DFT results

compound; space group; case; functional; mean shielding of ⁸⁹Y [ppm]; spread of ⁸⁹Y's shielding between its sites [ppm]
YPtSb; F-43m; element: Y; r²SCAN-L; 1288; 0